First-principles data

With r²SCAN+rVV10, we obtain for one Kr atom in LaAlO₃ (amorphous) (at one cell's bottleneck, in a ring of 1 Al, 4 La and 5 O atoms, centred 1.32 Å from the nearest atom of the undisturbed glass, closest contact Kr to O 2.73 Å) (remark: a learned potential made the glass; bonds of the glass change; a lower path may be missing) a jump distance of 1.8 Å, a maximum net displacement of a glass atom in the jump over the barrier of 2.5 Å, a diffusion barrier of that individual hop from its less stable site, with coarser settings of 0.70 eV and a single-hop migration barrier from the deeper site (coarser settings) of 1.65 eV.

Calculations on the gas-phase protolysis Al(CH3)2Cl + HN(CH3)2 → Al(N(CH3)2)(CH3)Cl + CH4 with CCSD(T)//ωB97X-D3(BJ) (remark: the same calculation in ωB97M-V missed its lab check on activation energies) yield a ΔH‡(298 K) relative to separated reactants on the singlet surface of 9.1 kJ mol⁻¹.

With r²SCAN+rVV10, we obtain for an F atom (bonded to C; one of 2 alike) of intact adsorbed CF2 on Ru(0001) surface with a monolayer of hydrogen adsorbed at fcc hollow sites (0.99 nm⁻² coverage) (remark: at best metastable, as a reacted form is lower; a bond of the surface opens) an internuclear distance of the fluorine-carbon bond of 1.35 Å and a height above the topmost non-hydrogen atom of the adsorbate-free surface of 2.8 Å.

With LAK + Landauer transport, we obtain for the Sc-decorated Σ9 (114)[11̄0] symmetric tilt grain boundary in bcc Mo (substituted for Mo, areal solute concentration 1.19 atoms/nm²) (remark: the same calculation in r2SCAN missed its lab check on pure metals' clean boundaries; may not be converged) a change in specific resistance relative to the clean grain boundary of 0.005 fΩ m², an ASR (area-specific resistance) of 0.963 fΩ m², a mean electron reflectivity of 53.3 % and an area-normalised Landauer conductance, G/A of 0.5533 ×10¹⁵ S/m².

With rev-vdW-DF2, we obtain for a 5-layer stack of MoS2 in AbA BcB CbC BcB AbA stacking (sites lettered from the bottom, anions in capitals) (remark: not checked against measurements; this method probably binds layers somewhat too strongly) an interlayer binding energy per interface of 22.72 meV Å⁻².

With r²SCAN+rVV10//rev-vdW-DF2, we obtain for CH₃N(CH₃)CH₂CH₂NCH₂ on Al-terminated Ni₂Al₃(101̄1) (remark: the same calculation in rev-vdW-DF2 missed its lab check) an adsorption energy (negative values indicate binding) of -3.34 eV and a reaction energy to form it from the gases CH₄, NH₃ and H₂ of 3.64 eV.

With transition-state theory with Eckart tunneling on PBE0-D3(BJ)//ωB97X-D3(BJ), we obtain for the metathesis reaction YCl₃ + SiH₂I₂ → YCl₂I + SiH₂ClI in the gas phase (remark: not checked against measurements) a log10 k at 100 °C (high-pressure limit, k in cm³ molecule⁻¹ s⁻¹) of -15.6, a log10 k at 200 °C (high-pressure limit, k in cm³ molecule⁻¹ s⁻¹) of -15.5, a log10 k at 300 °C (high-pressure limit, k in cm³ molecule⁻¹ s⁻¹) of -15.4 and a log10 k at 400 °C (high-pressure limit, k in cm³ molecule⁻¹ s⁻¹) of -15.3.

Calculations on interstitial H in amorphous In-Sn-Zn oxide (In:Sn:Zn = 3:1:2) (charge -1, with H bonded to Sn at 1.75 Å, Zn at 2.03 Å, and 2.44 Å from the nearest O) with r2SCAN (remark: a learned potential made the glass; this method's wavenumbers just missed their lab check) yield a highest harmonic vibrational frequency of H of 1777 1/cm and a net Bader charge of H of -0.41 e.

With HSE06, we obtain for Nb on Ga's site in zinc-blende GaAs in F-43m (net spin 1 μB at charge +1 and 2 μB at charge 0) (remark: such values missed their lab check) a 0 K emission peak width (FWHM) for capture of a CBM electron by the +1 charge state of 0.12 eV and a full width at half maximum of the emission band at 0 K for hole capture at charge 0 of 0.11 eV.

Calculations on GeCl₄ + CH₃CH₂OH → GeCl₃OCH₂CH₃ + HCl (gas-phase protonolysis) with r²SCAN-D4//ωB97X-D3(BJ) yield an enthalpy change of the reaction at 298 K of 12.6 kJ mol⁻¹.

With PBEsol ΔSCF on r²SCAN+rVV10 geometries, we obtain for an N atom (bonded to 2 C and Hf; one of 2 alike) of intact adsorbed HfCp(NMe2)3 on bare W(110) (coverage 0.88 per nm²) (remark: not checked against measurements; partly dissociated, with a bond stretched by over 18%) a core-level N 1s binding-energy shift (relative to N bonded to 2 C and Hf in gaseous HfCp(NMe2)3, a mean over 3 such atoms, after adding the adsorbate-free surface's work function) of -0.21 eV.

Calculations on the Li_C defect in cubic diamond (carbon) (total magnetic moment 2 μB for q = +1 and 3 μB for q = 0) with HSE06 (remark: the spin is unsure; such barriers missed their lab check, and real ones can be far lower) yield a Marcus-theory energy barrier to hole capture, initial charge 0 of 0.40 eV.

With RPBE-D3//r²SCAN+rVV10, we obtain for aniline adsorbed on fluorinated α-Al2O3(0001), with 5.1 terminal F and 5.1 bridging F per nm² (molecular adsorption, coverage 0.73 nm⁻²) (remark: not checked against measurements) an E_ads (negative for stable adsorption) of -1.27 eV.

With LAK on r²SCAN geometries, we obtain for a Zn atom (bonded to 4 O; to 5 O without the defect; 3.22 Å from the defect) at interstitial H (charge -1; as a hydroxyl; nearest metals Zn at 2.6 Å, Zn at 2.6 Å, Zn at 2.6 Å, Ga at 2.7 Å and Zn at 2.7 Å) in non-crystalline In–Ga–Zn oxide with [In]:[Ga]:[Zn] = 1:3:6 (remark: such values missed their lab check; a learned potential made the glass; metals trap two of the electrons, and in HSE06 such forms are almost never as stable as charge +1; includes a lasting rearrangement of the glass) a C_Q(⁶⁷Zn) of 22.3 MHz.

With HSE06, we obtain for In on Ga's site next to a vacancy of N in wurtzite GaN in P63mc (charge 0, spin 1/2, about Cs symmetry, nucleus: N with 4 Ga at 1.94 to 1.96 Å, 1.95 Å from the atom with the most spin, mean of 2 alike) a ¹⁴N principal hyperfine coupling constant (smallest in magnitude) of 8.63 MHz, a ¹⁴N A-tensor eigenvalue of intermediate magnitude of 8.68 MHz, a ¹⁴N HFC tensor principal value of greatest magnitude of 11.9 MHz and a core contribution to A_iso(¹⁴N) of -0.83 MHz.

Calculations on gaseous LaCl2(NiPr2) (name: dichloro(diisopropylamido)lanthanum) with binary-encounter-Bethe (BEB) theory on G0W0 levels//ωB97X-D3(BJ) (remark: not checked against measurements) yield an electron-impact ionization rate constant (Maxwellian EEDF, Te = 2 eV) of 1e-15 m³/s, an electron-impact ionization rate constant (Maxwellian EEDF, Te = 3 eV) of 7.7e-15 m³/s, an electron-impact ionization rate constant (Maxwellian EEDF, Te = 5 eV) of 4.8e-14 m³/s and an electron-impact ionization rate constant (Maxwellian EEDF, Te = 10 eV) of 2.4e-13 m³/s.

With r²SCAN ΔSCF on r²SCAN+rVV10 geometries, we obtain for a C atom (in C4H9O; bonded to 3 H and C; one of 3 alike) of the adsorbed product of the step OH* + tBuOH → OtBu* + H2O on hydroxylated wurtzite ZnO(0001) (5.6 bridging OH/nm²) (0.92 nm⁻² coverage) (remark: not checked against measurements; the slab has an unscreened polarization field; the product may have lower forms) a core-level C 1s binding-energy shift (relative to C bonded to 3 H and C in gaseous tBuOH) of -2.05 eV, an initial-state part of the C 1s shift (relative to C bonded to 3 H and C in gaseous tBuOH) of -0.62 eV and a final-state (screening) part of the C 1s shift (relative to C bonded to 3 H and C in gaseous tBuOH) of -1.43 eV.

With RPBE at r²SCAN's lattice, we obtain for C on As's site next to a vacancy of As in zinc-blende AlAs in F-43m (charge 0, Cs symmetry, local vibrational mode: the highest of 11 found about its light atoms, mainly a stretch of Al-C) (remark: the defect has a further local mode, which wasn't calculated) an ω_harm (64-site cell, 1 k-point) of 693 1/cm.

With TASK, we obtain for V_Ga near the Si₃N₄/Al₀.₂₅Ga₀.₇₅N interface on the polar faces of Al₀.₂₅Ga₀.₇₅N (interface 1 (Si₃N₄ against metal-polar (0001) Al₀.₂₅Ga₀.₇₅N), 0.7 Å into Al₀.₂₅Ga₀.₇₅N, bonded to 4 N) (remark: one site in one model; a metastable level in HSE06; includes a wider rearrangement of the stack; not converged with the cell's size; the same calculation in HSE06 missed its lab check) a trap energy ET − EV for the +3/+2 transition, with respect to the Al₀.₂₅Ga₀.₇₅N valence band of 0.57 eV.

With DD-RSH-CAM, we obtain for the In_C defect in silicon carbodiimide nitride in Aea2 (remark: this method missed its lab check on levels) a zero-phonon line (ZPL) for electron capture at q = 0 of 4.72 eV, a reorganization energy for electron capture by the q = 0 defect of 1.19 eV, an emission peak energy for radiative electron capture in charge state 0 of 3.52 eV and a 300 K emission peak width (FWHM) for capture of a CBM electron by the 0 charge state of 0.74 eV.

Calculations on the aqueous-phase TS2 for Si-N bond dissociation of the silicon nitride cluster Si(NH₂)₃-NH₂ by F⁻ (1 further explicit water, etchant at 1 mol/L, associative path; at this point: H transfer) with B3LYP-D4/C-PCM yield a Si–N distance to the leaving group of 1.912 Å and a magnitude of the imaginary vibrational frequency of 1046 1/cm.

Calculations on a C atom (bonded to 3 H and C; one of 2 alike) of intact adsorbed iPrOH on unpassivated silicon (100) in the p(2×2) tilted-dimer structure (0.85 nm⁻² coverage) with r²SCAN ΔSCF on r²SCAN+rVV10 geometries (remark: not checked against measurements) yield a core-level C 1s binding-energy shift relative to C bonded to 3 H and C in gaseous iPrOH, a mean over 2 such atoms of -0.11 eV, an initial-state part of the C 1s shift (relative to C bonded to 3 H and C in gaseous iPrOH, a mean over 2 such atoms) of 1.54 eV and a final-state (screening) part of the C 1s shift (relative to C bonded to 3 H and C in gaseous iPrOH, a mean over 2 such atoms) of -1.65 eV.

With LAK on r²SCAN geometries, we obtain for an O atom (bonded to 1 In and 4 Zn; to 1 In and 3 Zn without the defect; 2.95 Å from the defect) at interstitial H (charge +1; as a hydroxyl; nearest metals Zn at 2.4 Å, In at 2.5 Å, Zn at 2.5 Å, In at 2.6 Å and Zn at 2.7 Å) in non-crystalline In–Ga–Zn oxide with [In]:[Ga]:[Zn] = 1:1:4 (remark: such values missed their lab check; a learned potential made the glass; includes a lasting rearrangement of the glass) an oxygen-17 quadrupolar coupling C_Q of 2.33 MHz.

With rev-vdW-DF2, we obtain for an ordered monolayer of the thiol C6H6S (R-SH → RS* + ½ H2, R = phenyl) on bare CoSi2(111), ending in a Si-Co-Si trilayer (3.28 molecules per nm², 2 per cell) (remark: this kind of calculation missed its lab check; such changes were mostly too negative) a ΔWF upon coating of -1.47 eV.